{"compound": "Fe2Al", "space_group": "P-3m1, #164", "method": "r²SCAN", "volume per atom [A^3/atom]": 12.3}
{"compound": "MgCuIn2", "space_group": "P4mm, #99", "method": "r²SCAN", "mean Bader charge on magnesium atoms [e]": 1.48, "mean Bader charge on copper atoms [e]": -1.13, "mean Bader charge on indium atoms [e]": -0.18}
{"compound": "Ba8In2Ge", "space_group": "C2/m, #12", "method": "r²SCAN", "formation enthalpy [eV/atom]": -0.40}
{"compound": "BaCo2Sn2", "space_group": "C2/c, #15", "system": "119Sn Mössbauer spectrum", "method": "r²SCAN", "Sn Mössbauer isomer shift with respect to CaSnO3 or SnO2 [mm/s]": 1.91, "Mössbauer quadrupole splitting of tin [mm/s]": -1.63, "V_zz(Sn) [×10²¹ V/m²]": 18.2, "Sn-site field-gradient asymmetry parameter": 0.71}